compound & system & functional & remark & result \\
\hline
the gas-phase dissociation MoO2Cl(NEtMe) → MoO2(NEtMe) + Cl & - & PBE0-D3(BJ)//ωB97X-D3(BJ) & not checked against measurements & bond dissociation energy at 0 K 4.33 eV \\
an SnS-type monolayer of GeSe & in a form with the cell's two metals shifted opposite ways, on the polar form's lattice & r2SCAN+rVV10 & not checked against measurements; the gap closes away from the polar form, so it's sensitive to the k-mesh & energy relative to the polar form 221.84 meV per 4-atom cell \\
wurtzite CoO(0001) with 5.7 bridging OH per nm² (a model of native cobalt oxide) & inhibitor layer of butylphosphonic acid (bound by BuPO3H2 → PC4H10O3* + H*), 1.40 nm² supercell & optB88-vdW//r2SCAN+rVV10 & r2SCAN+rVV10 missed its lab check on layers' densities and losses; some protons have moved; this method nearly closes the oxide's gap & saturation coverage (until sites run out or further molecules gain over 1.3 eV less than the first) 2.8 molecules per nm² \\
amorphous phase of In-Ga-Zn-O with 1:3:6 cation stoichiometry & H atom (neighbours Zn at 1.82 Å (which has 3 O), Ga at 1.85 Å (4 O), In at 2.05 Å (5 O); nearest O at 2.44 and 2.51 Å) at an O vacancy holding one H (charge 0; as H on metal; the missing O was bonded to 1 In, 1 Ga and 2 Zn; nearest metals Zn at 1.7 Å, Zn at 1.9 Å, Ga at 2.2 Å, In at 2.3 Å and Zn at 2.8 Å) & LAK on r2SCAN geometries & a learned potential made the glass; it may ionize in a larger cell; this form is never the stable one in HSE06 & net s spin on the atom (in its PAW sphere) 0.025 electrons \\
a-Al₂O₃ surface, F surface density 7.2 nm⁻² & ligand transfer F* + SiCl2(CH3)2 → Cl* + SiFCl(CH3)2, which hands Cl to a top Al atom (originally bonded to 2 O and 2 F), 1.11 nm² surface cell & rev-vdW-DF2//r2SCAN+rVV10 & not checked against measurements; one patch of a glass that a learned potential made; the surface is metastable, as it has a lower form & adsorption energy before reaction (negative if bound) -0.70 eV; reaction energy (from the separated reactants to the separated products) -0.18 eV; reaction energy (from the separated reactants to the adsorbed products, before desorption) -0.75 eV; desorption energy of the gaseous product 0.57 eV \\
(1̄11) face of bare monoclinic ZrO₂ & ordered monolayer of the amine C18H39N (R-NH2 → RNH2*, R = octadecyl), surface density 2.25 molecules per nm², 1 in each cell & rev-vdW-DF2 & this kind of calculation missed its lab check & monolayer thickness (from the uncoated surface's top atom to the molecules', not counting H) 10.5 Å \\
bcc Mo Σ3(110) twist GB with Sn solute & number of solute atoms per unit GB area = 1.19 nm⁻² & DFT (PBEsol) & the same calculation in r2SCAN missed its lab check & segregation energy from its most stable site in bulk Mo (negative if bound) (most stable site) -0.12 eV \\
perovskite BaZrO3 & (001) film at +3% biaxial strain, space group Ima2, pseudocubic axes a ≤ b & DFT (PBEsol) & the same calculation in PBEsol on the r2SCAN+rVV10 structure missed its lab check & optical permittivity along a 4.91; optical permittivity along b 4.91; optical permittivity along c 4.95 \\
Si(110) with adsorbed H covering the rest of the surface & band of the Si-H stretch of SiH bonded to three Si (one mode per cell) at the reacting site after the step SiH2Cl2(g) → SiHCl2* + H* (at two bonded surface atoms (bare Ge and bare Ge)), cell area 1.3 nm² & rev-vdW-DF2 & not checked against measurements; the product may have lower forms & infrared intensity (per cell, field normal to the surface) 6.5 km/mol \\
GeH4 adsorbed on bare monoclinic HfO2(-111) & coverage 0.76 per nm², intact & r2SCAN+rVV10 & not checked against measurements & adsorption energy (negative if bound) -0.48 eV \\
the gas-phase reaction Zr(N(CH3)2)3Cp → ZrH(N(CH3)2)2Cp + CH3NCH2 & - & transition-state theory on PBE0-D3(BJ) with Lindemann falloff & the same calculation in ωB97M-V missed its lab check on main-group rates & log10 of the rate constant in s⁻¹ (300 °C, in 100 Pa of N2) -5.1 \\
amorphous phase of In-Ga-Zn-O with 3:1:1 cation stoichiometry & O atom (bonded to 2 In and 2 Zn; 3.89 Å from the defect) at an O vacancy (charge +2; the missing O was bonded to 3 In; nearest metals In at 2.1 Å, In at 2.2 Å, In at 2.3 Å, In at 3.2 Å and In at 3.3 Å) & HSE06 on r2SCAN geometries & such values missed their lab check; a learned potential made the glass & quadrupole coupling C_Q of ¹⁷O 2.98 MHz \\
amorphous InGaZnO4 of low density (5.24 g/cm³) & O atom (bonded to 1 In, 1 Ga and 1 Zn at 1.85 to 2.16 Å), defect-free, quenched sample 7 & DFT (r2SCAN) & such values missed their lab check; a learned potential made the glass & quadrupole coupling C_Q of ¹⁷O 5.13 MHz; field-gradient asymmetry η 0.57 \\
BH₃ on β-Si₃N₄(0001) with surface coverages of 6.0 NH₂/nm² and 6.0 NH/nm² & undissociated, 0.67 molecules/nm² & RPBE-D3//r2SCAN+rVV10 & not checked against measurements & adsorption energy (against half a free B2H6 molecule) -0.70 eV \\
additional Cu atom in porous low-k organosilicate (SiCOH) containing two CH3 groups for every three Si & defect charge 0, ensemble average over cells & DFT (r2SCAN) & the glass is a bond-switching model & Bader charge of Cu (at the transition state of migration) 0.06 e; net spin moment (at the transition state of migration) 1 μB; distance from Cu to its nearest atom (at the transition state of migration) 2.22 Å; strain energy of the glass (at the transition state of migration) 0.02 eV \\
reaction Rh(cod)(Cp)* + O* → Rh(cyclo[CH2CH2CHCHCH2CHCHCH])(Cp)* + OH* on Rh(211) & cod: 1,5-cyclooctadiene & rev-vdW-DF2 & - & C-H distance in the transition state (breaking bond) 1.40 Å; H-O distance in the transition state (forming bond) 1.31 Å; magnitude of the transition state's imaginary frequency (rigid slab) 1423 cm-1; net Bader charge on the adsorbate in the transition state -0.76 e; zero-point correction to the forward barrier -0.15 eV \\